Relaxed structures from a DFT study of interstitial Cu at the As core of the 30° Shockley partial in AlAs (F-43m)

They can include metastable forms and reference structures, such as a clean host or a free molecule. Learned potentials proposed many of the starting structures, and made any amorphous part.

The defect in the dipole's cell (Al288As288Cu, charge +1), relaxed in r2SCAN:
577
Lattice="21.4726 -19.6914 0.9582 20.3661 19.6914 -0.876 0 0 16.0645" pbc="T T T"
As 12.513 9.425 -0.377
Al 14.852 10.236 -0.255
Al 28.769 10.231 -0.314
As 17.221 6.145 -0.207
As 24.188 6.13 -0.176
Al 26.501 6.943 -0.232
Al 19.55 6.956 -0.174
As 19.516 9.411 -0.187
As 26.465 9.401 -0.235
Al 21.838 10.224 -0.182
As 14.877 12.696 -0.228
Al 17.211 13.512 -0.153
Al 24.148 13.496 -0.177
Al 24.263 3.674 -0.12
As 21.835 12.682 -0.146
As 17.275 15.971 -0.063
As 24.168 15.956 -0.099
Al 15.246 0.412 0.037
Al 22.073 0.398 0.029
Al 19.607 16.806 -0.041
As 13.005 -0.476 0.101
Al 26.91 -2.861 0.223
Al 13.013 -2.942 0.27
As 29.341 -6.949 0.382
As 31.693 -3.597 0.37
Al 10.742 -6.317 0.464
Al 31.67 -6.079 0.473
As 10.776 -3.901 0.469
As 8.4 -7.016 0.593
Al 6.098 -2.905 0.71
Al 34.047 -2.818 0.827
As 6.145 -0.428 0.848
Al 3.904 0.444 0.957
As 41.28 -0.423 1.065
Al 38.978 0.41 1.13
As 34.212 -0.375 1.226
As 4.231 2.888 1.207
Al 6.582 3.697 1.271
As 6.648 6.153 1.372
Al 34.545 3.747 1.477
As 34.585 6.198 1.512
As 11.434 2.829 1.615
As 32.238 3.02 1.635
Al 8.987 6.947 1.553
Al 11.345 10.272 1.609
Al 13.786 3.712 1.749
As 13.709 6.156 1.71
Al 29.956 7.005 1.657
As 29.938 9.453 1.676
As 9.575 -0.622 1.754
Al 27.727 3.68 1.828
As 20.71 6.134 1.842
As 27.664 6.142 1.77
Al 23.031 6.948 1.832
Al 16.048 6.967 1.783
As 16.024 9.421 1.766
As 22.994 9.405 1.822
Al 18.355 10.234 1.819
Al 25.31 10.216 1.782
As 25.298 12.673 1.814
As 30.081 -0.43 1.919
As 18.468 2.857 1.88
As 25.422 2.857 1.893
Al 20.792 3.679 1.901
As 18.366 12.691 1.857
Al 20.689 13.51 1.873
Al 23.057 16.803 1.936
As 23.257 -0.423 2.038
Al 11.766 0.362 1.995
Al 25.565 0.401 2.004
As 20.739 15.97 1.96
As 16.307 -0.417 2.102
Al 18.618 0.402 2.057
As 18.76 -16.818 2.209
Al 21.072 -15.986 2.17
As 21.142 -13.526 2.247
As 21.082 -3.693 2.18
Al 16.447 -2.879 2.211
Al 23.4 -2.877 2.183
Al 16.526 -12.692 2.308
Al 23.462 -12.705 2.255
As 16.531 -10.235 2.333
As 23.49 -10.245 2.282
Al 18.844 -9.424 2.286
Al 25.815 -9.428 2.324
As 18.824 -6.965 2.269
As 25.811 -6.969 2.296
Al 21.141 -6.151 2.25
As 14.145 -3.707 2.299
As 28.098 -3.689 2.271
Al 30.422 -2.83 2.307
Al 32.213 0.668 2.302
Al 14.181 -6.175 2.351
Al 28.139 -6.145 2.366
Al 9.559 -3.027 2.394
As 30.494 -10.272 2.468
Al 11.894 -9.456 2.465
As 11.88 -7.004 2.497
As 32.84 -6.944 2.513
Al 7.239 -6.211 2.612
Al 35.184 -6.155 2.728
As 7.25 -3.757 2.669
Al 7.483 0.412 2.74
As 35.241 -3.697 2.816
Al 37.594 -2.885 2.911
As 2.842 -0.423 2.975
Al 0.548 0.42 3.034
As 37.819 -0.431 3.115
Al 35.517 0.373 3.215
As 7.807 2.822 3.264
As 35.665 2.855 3.445
Al 33.432 6.993 3.541
Al 10.152 3.614 3.576
As 10.183 6.084 3.589
As 12.513 9.422 3.642
Cu 12.639 2.141 3.686
Al 31.145 3.822 3.675
As 31.103 6.256 3.662
Al 12.511 6.952 3.696
Al 28.781 10.243 3.699
As 28.889 2.858 3.825
As 24.194 6.135 3.838
As 17.215 6.151 3.813
Al 19.553 6.958 3.845
Al 26.507 6.957 3.782
As 19.518 9.413 3.83
As 26.473 9.415 3.78
Al 14.85 10.24 3.764
Al 21.842 10.228 3.835
As 14.869 12.702 3.791
Al 24.164 13.507 3.839
As 14.992 2.87 3.855
As 21.952 2.857 3.92
Al 17.363 3.712 3.878
Al 24.263 3.678 3.894
As 21.847 12.689 3.87
Al 17.203 13.513 3.867
As 24.216 15.973 3.914
As 26.69 -0.422 4.046
Al 22.102 0.402 4.035
Al 28.995 0.38 3.964
As 17.258 15.972 3.962
Al 19.588 16.804 3.979
As 19.8 -0.422 4.056
Al 15.123 0.39 4.094
As 22.221 -16.811 4.172
Al 17.6 -15.996 4.231
Al 24.547 -15.979 4.181
As 17.611 -3.699 4.215
As 24.576 -3.697 4.213
Al 19.92 -2.879 4.181
Al 26.899 -2.869 4.247
As 12.74 -0.414 4.21
As 17.668 -13.53 4.301
As 24.624 -13.521 4.266
Al 19.981 -12.707 4.263
Al 26.952 -12.701 4.329
As 20 -10.245 4.291
As 26.994 -10.238 4.346
Al 22.32 -9.427 4.287
As 15.355 -6.976 4.343
As 22.306 -6.968 4.267
Al 17.665 -6.158 4.279
Al 24.631 -6.153 4.29
Al 12.961 -2.92 4.292
As 13.069 -10.254 4.442
Al 15.375 -9.433 4.353
As 29.345 -6.944 4.398
As 31.707 -3.588 4.382
Al 29.327 -9.417 4.451
Al 10.691 -6.153 4.489
Al 31.675 -6.074 4.487
As 10.642 -3.65 4.502
As 8.395 -6.991 4.608
Al 6.17 -2.903 4.723
Al 34.085 -2.849 4.83
As 6.433 -0.435 4.82
Al 4.089 0.413 4.945
Al 32.284 0.667 4.891
As 41.213 -0.424 5.095
Al 38.916 0.413 5.166
As 4.265 2.871 5.214
As 34.423 -0.443 5.26
Al 6.604 3.686 5.271
As 6.659 6.146 5.375
Al 34.569 3.753 5.477
As 34.593 6.202 5.531
Al 8.994 6.946 5.56
Al 11.345 10.275 5.625
As 11.39 2.783 5.737
As 32.281 2.998 5.655
As 13.695 6.132 5.731
Al 29.951 7.014 5.687
As 29.936 9.459 5.697
Al 27.717 3.685 5.817
As 27.659 6.146 5.783
Al 23.033 6.947 5.847
Al 16.038 6.954 5.815
As 16.02 9.411 5.781
As 22.993 9.403 5.839
Al 18.353 10.228 5.836
Al 25.309 10.211 5.799
As 25.293 12.667 5.836
As 18.47 2.859 5.914
As 25.414 2.858 5.907
Al 13.771 3.682 5.86
Al 20.795 3.68 5.92
As 20.713 6.134 5.859
As 18.367 12.687 5.869
Al 20.691 13.509 5.885
Al 23.062 16.808 5.937
As 30.278 -0.364 5.962
Al 18.637 0.403 6.041
Al 25.532 0.401 6.035
As 20.745 15.97 5.965
As 16.338 -0.429 6.074
As 23.234 -0.425 6.067
As 18.745 -16.816 6.226
Al 21.061 -15.984 6.188
As 21.078 -3.694 6.204
Al 16.447 -2.888 6.213
Al 23.396 -2.878 6.203
As 21.137 -13.524 6.264
Al 16.532 -12.689 6.324
Al 23.457 -12.697 6.272
As 23.491 -10.238 6.298
Al 18.845 -9.423 6.305
Al 25.817 -9.42 6.343
As 18.822 -6.964 6.291
As 25.82 -6.959 6.312
Al 14.185 -6.177 6.349
Al 21.139 -6.152 6.27
As 14.143 -3.71 6.287
As 28.124 -3.667 6.284
Al 30.453 -2.793 6.319
Al 11.636 0.364 6.325
As 16.533 -10.233 6.354
Al 11.894 -9.459 6.448
As 11.882 -7.009 6.444
Al 28.15 -6.13 6.381
As 30.497 -10.273 6.48
As 32.837 -6.942 6.53
Al 7.234 -6.223 6.642
Al 9.532 -3.021 6.641
As 7.228 -3.774 6.723
Al 35.18 -6.154 6.755
As 35.227 -3.695 6.858
Al 37.578 -2.877 6.939
As 2.869 -0.416 6.92
Al 0.569 0.42 7.002
Al 7.358 0.439 6.962
As 37.768 -0.42 7.174
As 9.523 -0.616 7.277
Al 35.467 0.434 7.304
As 7.776 2.861 7.3
As 35.664 2.892 7.473
As 10.174 6.105 7.606
Al 33.426 7.001 7.555
Al 10.131 3.643 7.674
Al 31.123 3.758 7.666
As 31.112 6.21 7.668
Al 12.511 6.957 7.718
As 12.514 9.426 7.656
Al 28.769 10.231 7.719
As 28.855 2.883 7.83
As 17.221 6.145 7.831
Al 26.501 6.943 7.801
As 19.516 9.411 7.847
As 26.465 9.401 7.798
Al 14.853 10.236 7.781
As 14.878 12.696 7.805
Al 29.03 0.434 7.914
As 14.978 2.852 7.867
As 21.949 2.854 7.941
Al 17.298 3.695 7.903
Al 24.263 3.674 7.913
As 24.188 6.131 7.857
Al 19.55 6.956 7.862
Al 21.838 10.224 7.851
As 21.835 12.682 7.887
Al 17.211 13.512 7.88
Al 24.148 13.497 7.856
As 24.169 15.957 7.933
As 26.728 -0.412 8.033
As 17.275 15.971 7.969
Al 19.607 16.806 7.991
As 19.763 -0.418 8.083
Al 15.244 0.408 8.086
Al 22.075 0.398 8.062
As 22.228 -16.811 8.178
Al 24.555 -15.981 8.184
As 17.593 -3.693 8.237
As 24.585 -3.691 8.227
Al 19.905 -2.875 8.199
As 13.001 -0.471 8.179
Al 17.606 -15.989 8.255
As 17.67 -13.525 8.319
As 24.627 -13.523 8.272
Al 19.983 -12.704 8.281
Al 26.959 -12.712 8.339
As 20.005 -10.243 8.308
Al 22.323 -9.425 8.305
As 22.312 -6.966 8.283
Al 17.653 -6.154 8.298
Al 24.635 -6.148 8.305
Al 13.013 -2.938 8.321
Al 26.91 -2.861 8.255
As 26.995 -10.247 8.359
Al 15.363 -9.427 8.369
As 15.338 -6.966 8.362
As 29.341 -6.95 8.414
As 31.693 -3.597 8.402
As 13.049 -10.233 8.458
Al 29.327 -9.423 8.465
Al 10.742 -6.317 8.5
Al 31.67 -6.079 8.506
As 10.776 -3.902 8.508
As 8.4 -7.017 8.626
Al 6.099 -2.903 8.744
Al 34.047 -2.818 8.859
As 6.146 -0.427 8.885
Al 3.905 0.445 8.99
As 41.279 -0.422 9.097
Al 38.978 0.411 9.161
As 4.234 2.888 9.238
As 34.212 -0.375 9.258
Al 6.587 3.693 9.305
As 6.651 6.152 9.403
Al 34.545 3.748 9.509
As 34.585 6.198 9.544
Al 8.992 6.947 9.588
Al 11.346 10.273 9.642
As 11.441 2.818 9.69
As 32.238 3.02 9.667
As 13.709 6.144 9.744
Al 29.956 7.004 9.69
As 29.938 9.451 9.709
As 9.591 -0.62 9.804
Al 13.764 3.689 9.827
As 27.664 6.141 9.802
Al 16.043 6.962 9.826
As 16.024 9.418 9.8
Al 25.309 10.215 9.814
As 25.298 12.672 9.847
As 18.462 2.861 9.927
As 25.422 2.857 9.926
Al 20.783 3.678 9.937
Al 27.727 3.68 9.86
As 20.71 6.134 9.876
Al 23.029 6.948 9.865
As 22.994 9.404 9.855
Al 18.354 10.232 9.853
As 18.365 12.69 9.889
Al 20.688 13.509 9.906
As 30.081 -0.43 9.951
Al 25.565 0.401 10.036
As 20.739 15.969 9.992
Al 23.056 16.802 9.968
As 16.31 -0.418 10.144
As 23.258 -0.423 10.071
Al 11.779 0.399 10.094
Al 18.614 0.408 10.09
As 18.759 -16.818 10.24
Al 21.071 -15.986 10.201
As 21.081 -3.693 10.214
Al 16.441 -2.878 10.246
Al 23.4 -2.876 10.216
As 21.142 -13.526 10.279
Al 16.526 -12.692 10.34
Al 23.462 -12.705 10.286
As 23.49 -10.245 10.314
Al 18.844 -9.424 10.318
As 18.823 -6.966 10.302
As 25.811 -6.969 10.328
Al 21.14 -6.15 10.283
As 14.142 -3.712 10.343
As 28.098 -3.688 10.303
Al 30.422 -2.83 10.339
Al 32.213 0.668 10.335
As 16.531 -10.236 10.364
Al 25.815 -9.427 10.356
Al 14.181 -6.174 10.385
Al 28.139 -6.145 10.398
Al 9.56 -3.025 10.435
As 30.495 -10.271 10.499
Al 11.894 -9.458 10.498
As 11.88 -7.007 10.53
As 32.84 -6.943 10.545
Al 7.238 -6.211 10.646
As 7.251 -3.758 10.701
Al 35.185 -6.155 10.761
As 35.241 -3.696 10.848
Al 7.492 0.414 10.772
Al 37.594 -2.884 10.943
As 2.84 -0.424 11.006
As 37.819 -0.431 11.147
Al 0.547 0.42 11.065
Al 35.517 0.373 11.247
As 7.813 2.826 11.295
As 35.665 2.856 11.477
Al 10.176 3.6 11.625
As 10.18 6.081 11.62
Al 33.432 6.992 11.573
Al 31.145 3.822 11.708
As 31.103 6.256 11.695
Al 12.509 6.95 11.726
As 12.513 9.421 11.673
Al 28.779 10.241 11.732
As 17.214 6.135 11.845
Al 26.505 6.955 11.814
As 26.472 9.413 11.812
Al 14.849 10.24 11.796
As 14.869 12.702 11.823
As 14.944 2.857 11.868
As 28.889 2.858 11.857
Al 17.28 3.679 11.915
Al 24.261 3.677 11.926
As 24.193 6.135 11.87
Al 19.543 6.952 11.877
As 19.517 9.409 11.862
Al 21.839 10.226 11.867
As 21.846 12.687 11.902
Al 17.203 13.513 11.899
Al 24.163 13.506 11.871
As 24.215 15.972 11.946
Al 28.995 0.38 11.996
As 21.951 2.857 11.952
As 17.258 15.972 11.994
Al 19.588 16.804 12.011
As 19.798 -0.421 12.088
As 26.69 -0.422 12.078
Al 15.084 0.408 12.114
Al 22.099 0.402 12.068
As 22.22 -16.811 12.203
Al 24.545 -15.979 12.21
As 17.61 -3.699 12.248
As 24.576 -3.697 12.246
Al 19.918 -2.877 12.213
As 12.747 -0.431 12.224
Al 17.6 -15.995 12.263
As 17.668 -13.53 12.333
As 24.624 -13.521 12.297
Al 19.981 -12.707 12.295
As 20 -10.245 12.324
Al 22.32 -9.427 12.319
As 22.306 -6.967 12.299
Al 17.664 -6.157 12.312
Al 24.631 -6.153 12.323
Al 12.956 -2.89 12.333
Al 26.899 -2.869 12.279
Al 26.953 -12.701 12.359
As 26.994 -10.238 12.377
Al 15.375 -9.435 12.385
As 15.356 -6.98 12.375
As 29.345 -6.943 12.43
As 31.707 -3.587 12.414
As 13.07 -10.256 12.474
Al 29.327 -9.416 12.481
Al 10.688 -6.157 12.522
Al 31.675 -6.074 12.519
As 10.645 -3.663 12.536
As 8.393 -6.995 12.641
Al 6.169 -2.904 12.754
As 6.43 -0.435 12.848
Al 34.085 -2.849 12.862
Al 32.284 0.667 12.924
Al 4.087 0.413 12.975
As 41.213 -0.423 13.127
Al 38.916 0.413 13.198
As 4.258 2.87 13.243
As 34.424 -0.443 13.292
Al 6.596 3.685 13.29
As 6.658 6.146 13.406
Al 34.569 3.752 13.51
As 34.594 6.201 13.563
Al 8.993 6.95 13.583
As 11.398 2.785 13.723
As 32.281 2.998 13.687
Al 29.95 7.013 13.719
As 29.936 9.458 13.729
Al 11.346 10.275 13.654
Al 13.741 3.664 13.839
Al 27.717 3.684 13.849
As 13.696 6.125 13.76
As 27.659 6.145 13.815
Al 16.035 6.952 13.836
As 16.02 9.41 13.812
Al 25.308 10.211 13.831
As 18.467 2.861 13.935
As 25.414 2.858 13.938
Al 20.787 3.678 13.949
As 20.712 6.133 13.89
Al 23.031 6.946 13.878
As 22.993 9.402 13.871
Al 18.352 10.227 13.867
As 18.367 12.686 13.901
As 25.293 12.667 13.868
Al 20.69 13.509 13.917
As 30.278 -0.364 13.994
As 20.745 15.969 13.997
Al 23.061 16.807 13.969
As 16.33 -0.424 14.087
As 23.233 -0.426 14.099
Al 18.628 0.407 14.07
Al 25.532 0.401 14.067
Al 21.061 -15.984 14.22
As 21.078 -3.694 14.236
Al 16.442 -2.882 14.242
Al 23.395 -2.878 14.235
As 18.745 -16.816 14.258
As 21.137 -13.524 14.296
Al 23.457 -12.697 14.303
As 23.491 -10.238 14.33
Al 18.845 -9.423 14.338
As 18.822 -6.964 14.324
As 25.82 -6.959 14.344
Al 21.138 -6.151 14.303
As 14.145 -3.722 14.312
As 28.124 -3.667 14.316
Al 11.647 0.383 14.298
Al 16.532 -12.689 14.357
As 16.533 -10.233 14.387
Al 25.818 -9.42 14.374
Al 14.186 -6.181 14.381
Al 28.15 -6.13 14.413
Al 30.453 -2.793 14.351
As 30.495 -10.269 14.511
Al 11.894 -9.462 14.481
As 11.883 -7.013 14.476
As 32.837 -6.941 14.562
Al 7.234 -6.223 14.673
Al 9.532 -3.02 14.664
Al 35.18 -6.153 14.787
As 7.228 -3.774 14.755
As 35.227 -3.694 14.89
Al 37.579 -2.877 14.971
As 2.869 -0.416 14.951
Al 0.568 0.42 15.034
Al 7.359 0.433 14.986
As 37.768 -0.419 15.207
As 9.534 -0.609 15.285
Al 35.467 0.434 15.336
As 7.753 2.859 15.328
As 35.665 2.892 15.506
Al 10.104 3.653 15.578
As 10.169 6.111 15.638
Al 33.427 7.001 15.587
Al 31.123 3.758 15.699
As 31.112 6.21 15.701
Al 12.511 6.956 15.736
Al 29.03 0.434 15.946
As 14.976 2.853 15.869
As 28.855 2.883 15.863
Al 17.296 3.695 15.919
As 21.95 2.854 15.968
As 19.76 -0.418 16.111
As 26.728 -0.412 16.065
As 22.227 -16.811 16.211
Al 24.554 -15.981 16.215
Al 19.905 -2.874 16.23
Al 17.607 -15.989 16.287
As 24.626 -13.523 16.305
Al 19.983 -12.704 16.314
As 20.005 -10.243 16.34
Al 22.323 -9.425 16.337
As 22.312 -6.966 16.315
Al 17.653 -6.153 16.329
Al 24.635 -6.149 16.338
As 17.592 -3.691 16.265
As 24.585 -3.691 16.259
As 17.671 -13.525 16.352
Al 26.957 -12.712 16.368
As 26.994 -10.247 16.391
Al 15.364 -9.428 16.402
As 15.339 -6.968 16.394
As 13.049 -10.233 16.491
Al 29.326 -9.423 16.497
